GaAlAs2:Cd (P-4m2, [Cd] = 3.4×10²⁰ cm⁻³, 3.12% of Al sites), ordered-alloy model, periodic arrangement of neutral dopant atoms, cell size and shape as in the undoped r2SCAN bulk | r²SCAN (remark: the same calculation in HSE06 missed its lab check) | change from spin-orbit coupling in the optical effective mass (undoped host with as many holes in rigid bands): 23 %
gas-phase dissociative electron attachment e⁻ + W(CO)4(py) → W(CO)3(py)⁻ + CO, py: pyridine | ωB97M-V//ωB97X-D3(BJ) (remark: not checked against measurements) | thermochemical threshold energy at 0 K: 0.02 eV
monoclinic HfO2, complex formed by a substitutional S impurity at the O site and a substitutional S impurity at the O site (S_O–S_O), charge +1, spin 1/2, on the O site with 3 Hf at a mean 2.08 Å and the O site with 3 Hf at a mean 2.08 Å, about C1 symmetry, nucleus: Hf with 6 O at 2.04 to 2.26 Å and 1 S at 2.60 Å, 2.6 Å from the atom with the most spin | HSE06 (remark: this charge is never the stable one; the isotropic part lacks core polarization) | isotropic ¹⁷⁷Hf hyperfine coupling a: -6.73 MHz | axial ¹⁷⁷Hf hyperfine coupling b (A∥ = a + 2b): -0.31 MHz
gaseous SnMeI2, name: diiodo(methyl)tin | binary-encounter-Bethe (BEB) theory on G0W0 levels//ωB97X-D3(BJ) (remark: not checked against measurements) | total electron-impact ionization cross section at 70 eV: 18.6 Å² | total electron-impact ionization cross section at 100 eV: 16.9 Å² | total electron-impact ionization cross section at 200 eV: 12.2 Å² | total electron-impact ionization cross section at 500 eV: 6.66 Å² | total electron-impact ionization cross section at 1000 eV: 3.91 Å²
clean antimony-terminated silicon (001) surface, 2×1, reaction In (adatom) + Sb (top layer) → In (top layer) + Sb (adatom) (an adatom's exchange into the top layer), 2.36 nm² supercell | HSE06-D3(BJ)//r²SCAN+rVV10 (remark: not checked against measurements; its electronic state is in doubt) | reverse barrier (largest rise from a minimum to a saddle): 0.52 eV
gaseous TaCl5(PH3), name: pentachloro(phosphine)tantalum | binary-encounter-Bethe (BEB) theory on G0W0 levels//ωB97X-D3(BJ) (remark: not checked against measurements) | total electron-impact ionization cross section at 100 eV: 25.4 Å² | total electron-impact ionization cross section at 200 eV: 19.4 Å² | total electron-impact ionization cross section at 500 eV: 11.1 Å² | total electron-impact ionization cross section at 1000 eV: 6.61 Å²
Hf(NEtMe)4 adsorbed on bare Ti(0001), coverage 0.64 per nm², intact | r²SCAN+rVV10 (remark: the slab's magnetism is unchecked; the slab's magnetism is probably much exaggerated; at best metastable, as a reacted form is lower in r2SCAN+rVV10) | work function change on adsorption: -1.12 eV | magnitude of the adsorbate's Hirshfeld spin moment: 0.82 μB
Si(111), with one F on each top Si atom, after adsorbing 3.5 F per nm², reaction 1/2 F2(g) → F(surface), 1.15 nm² cell | RPBE//r²SCAN+rVV10 (remark: r2SCAN+rVV10 missed its lab check on metals; a rebuilt layer, which a real surface needn't reach) | mean reaction energy (from zero up to this coverage): -3.38 eV | mean reaction energy (from 1.7 per nm² up to this coverage): -3.92 eV
clean Rh(111) single-crystal surface, ordered monolayer of the carboxylic acid C7H5F9O2 (R-COOH → RCOO* + ½ H2, R = 1H,1H,2H,2H-perfluorohexyl), packing density 3.22 molecules/nm², 2 per supercell | optB88-vdW on rev-vdW-DF2 geometries (remark: this kind of calculation missed its lab check; such changes were mostly too negative; noisy by about 0.05 eV) | change in work function on coating: 0.59 eV
alpha-GaN, substitutional Ca impurity at the Ga site (Ca_Ga), charge +1, spin 1, about Cs symmetry, nucleus: Ca with 4 N at 2.19 to 2.26 Å, part of the defect, 2.26 Å from the atom with the most spin | HSE06 (remark: the isotropic part lacks core polarization) | principal ⁴³Ca hyperfine value (smallest in size): -10.0 MHz | principal ⁴³Ca hyperfine value (middle in size): -16.5 MHz | principal ⁴³Ca hyperfine value (largest in size): -21.6 MHz
zinc-blende InP (F-43m), C on P's site next to P on In's site, in its lowest form at each charge | DD-r²SCAN | transition level above valence band (+1/0): 1.26 eV | pressure coefficient of the transition level's height above the valence band (+1/0): 35 meV/GPa | pressure coefficient of the transition level's depth below the conduction band (+1/0): 52 meV/GPa
LaAlO3 crystallized in a perovskite lattice, C2/m film in (111) orientation, strained -2% along both in-plane directions, a ≤ b ≤ c in the pseudocubic basis | LDA (remark: the same calculation in r2SCAN+rVV10 missed its lab check; r2SCAN+rVV10 missed a lab check of how strain shifts anatase's soft mode) | soft-mode share of the ionic permittivity along c: 0.19
AlH(CH3)2 adsorbed on Al/Ni-terminated NiAl(110) precovered with 3.2 CH2CHCH2 per nm², 0.94 nm² cell | rev-vdW-DF2 | net Bader charge on the adsorbate: 0.11 e | work function change on adsorption: 0.29 eV | highest harmonic wavenumber of the adsorbate: 2992 cm-1
amorphous mixed oxide of indium, gallium and zinc in the atomic proportions 2:1:2, O atom (bonded to 2 Ga and 1 Zn; 2.66 Å from the defect) at an O vacancy with one H 2.2 Å away (charge -1; as H on metal; the missing O was bonded to 2 In and 1 Zn; the metals nearest to the vacant site are Zn at 1.7 Å, In at 2.0 Å, In at 2.4 Å, Zn at 2.9 Å and Ga at 3.5 Å) | r²SCAN (remark: not checked against measurements; a learned potential made the glass; metals trap two of the electrons, and in HSE06 such forms are almost never as stable as charge +1; without the cell's charged background, about 0.2 eV higher per unit of positive charge; with the core hole its sign may differ) | initial-state O 1s binding-energy shift (relative to its element's mean in the defect-free film): 0.69 eV | initial-state O 1s binding-energy shift (relative to the same atom without the defect): 0.39 eV
reactant complex of the gas-phase insertion ScCp2Cl + SiH2 → Sc(SiH2Cl)Cp2, singlet spin state | PW6B95-D3(BJ)//ωB97X-D3(BJ) (remark: not checked against measurements) | enthalpy at 298 K relative to the separated reactants: -113.0 kJ/mol
orthorhombic (Pca2_1) Hf0.5Zr0.5O2(001) ferroelectric capacitor with Ti-terminated TiN(111) electrodes at zero bias, 8 cation planes thick, ordered alloy, rock-salt TiN strained to fit the film, abrupt single-domain model, polarization counted from cubic fluorite, with Sc in place of all the outermost cations and 1/2 O removed for each outermost cation at its top interface, polarized toward the top interface, at the interface that the polarization points toward | r²SCAN+rVV10 (remark: not checked against measurements; the film became distorted at an interface; the film reconstructed here) | distance from the film's outermost cations to the electrode's first plane: 2.70 Å | buckling of the electrode's first plane: 0.08 Å | Bader charge of the nearer half of the electrode: 1.14 e/nm² | mean Bader charge of the film's outermost O: -1.45 e | greatest height of the film's O beyond its outermost cations: 1.60 Å
bare Mo(110), Al atom (bonded to C, and to 3 Mo of the surface) of intact adsorbed AlHMe2, coverage 0.89 per nm² | r²SCAN+rVV10 (remark: partly dissociated, with a bond stretched by over 18%; at best metastable, as a reacted form is lower) | bond length Al-C: 1.95 Å | shortest bond length Al-Mo (to the surface): 2.66 Å | longest bond length Al-Mo (to the surface): 2.77 Å | height above the adsorbate-free surface's top heavy atom: 2.1 Å
silanol-terminated alpha-cristobalite SiO2 (101) surface, 4.9 OH nm⁻², all single silanols, etch step (*O)2SiF2 + HF(g) + NH3(g) → (*O)SiF3 + *OH + NH3(g) (HF breaking the Si-O back bond, with NH3 as the proton's relay; once the site has reacted with 1 HF), 1.63 nm² supercell | ωB97M-V//r²SCAN+rVV10 (remark: not checked against measurements) | reaction energy (from the separated reactants to the separated products): -0.35 eV | reaction energy (from the separated reactants to the separated products, at the best site found): -0.43 eV | reaction energy (from the separated reactants to the adsorbed products, before desorption): -1.02 eV | desorption energy of the gaseous product: 0.68 eV
amorphous Ga-Zn mixed oxide with a molar Ga-to-Zn ratio of 1:2, O atom (neighbours Ga at 1.91 Å (which has 4 O), Zn at 2.01 Å (3 O), Zn at 2.01 Å (4 O), Zn at 2.01 Å (4 O); 2.94 Å from the defect) at an O vacancy holding one H (charge +1; as H on metal; the missing O was bonded to 1 Ga and 3 Zn; nearest metals Zn at 1.7 Å, Zn at 2.3 Å, Zn at 2.5 Å, Zn at 2.6 Å and Ga at 3.3 Å) | LAK on r²SCAN geometries (remark: such values missed their lab check; a learned potential made the glass; includes a lasting rearrangement of the glass) | quadrupole coupling C_Q of ¹⁷O: 2.15 MHz | field-gradient asymmetry η: 0.67
amorphous In-Ga mixed oxide with a molar In-to-Ga ratio of 3:1, O atom (bonded to 4 In at 2.14 to 2.25 Å), undefected host, quenched structure no. 5 | HSE06 on r²SCAN geometries (remark: such values missed their lab check; a learned potential made the glass) | quadrupole coupling C_Q of ¹⁷O: -1.57 MHz
aqueous cleavage of the Si-Ge bond of SiH2-Ge on an edge of a ten-atom cage cut from silicon and capped with H, as on a (100) face, with Si elsewhere (a cluster model of SiGe) by HF2⁻, 3 extra explicit H2O, [etchant] = 1 M, associative pathway | LC-ωPBE-D3(BJ)/SMD//B3LYP-D4 (remark: this method missed its lab check; rough, as its top isn't a saddle; ωB97M-V's barriers for Ge and SiGe are far above those from measured etch rates) | Gibbs energy barrier at 25 °C (largest rise from the reactants or any minimum reached first): 101.7 kJ/mol | log10 of the Eyring rate per bond in s⁻¹ (25 °C, 1 mol/L of etchant): -5.0
hexagonal La2O3, complex formed by a substitutional Sr impurity at the La site and a substitutional N impurity at the O site (Sr_La–N_O), charge +3, spin 1/2, on the O site with 4 La at a mean 2.39 Å, about C1 symmetry, nucleus: N with 2 O at 1.35 Å, 1 Sr at 2.66 Å and 3 La at 2.68 to 3.29 Å, part of the defect and with the most spin | r²SCAN on HSE06 geometries | quadrupole coupling eQVzz/h of ¹⁴N: 4.84 MHz | net spin on the atom (in its Voronoi cell): 0.565 electrons
amorphous In-Zn oxide (In:Zn = 1:2), O atom (bonded to 1 In and 3 Zn; 2.96 Å from the defect) at an O vacancy with one H 2.6 Å away (charge -1; as H on metal; the missing O was bonded to 2 In and 1 Zn; the metals nearest to the vacant site are Zn at 1.7 Å, In at 1.7 Å, In at 1.9 Å, In at 3.2 Å and Zn at 3.7 Å) | r²SCAN (remark: not checked against measurements; a learned potential made the glass; metals trap two of the electrons, and in HSE06 such forms are almost never as stable as charge +1; without the cell's charged background, about 0.2 eV higher per unit of positive charge; with the core hole its sign may differ) | initial-state O 1s binding-energy shift (relative to its element's mean in the defect-free film): -0.47 eV | initial-state O 1s binding-energy shift (relative to the same atom without the defect): 0.04 eV
monoclinic Ga2O3, complex formed by a substitutional Hf impurity at the Ga site and a substitutional Ca impurity at the Ga site (Hf_Ga–Ca_Ga), charge +1, spin 1/2, on the Ga site with 6 O at a mean 2.00 Å and the Ga site with 6 O at a mean 2.00 Å, about C1 symmetry, nucleus: Ga with 6 O at 1.93 to 2.07 Å, 2.07 Å from the atom with the most spin | PBEsol on HSE06 geometries | quadrupole coupling eQVzz/h of ⁶⁹Ga: 10.1 MHz | net spin on the atom (in its Voronoi cell): -0.004 electrons